Simulation summary

[r²SCAN] Cu3InO6 (R-3m): mean atomic volume = 14.9 Å^3/atom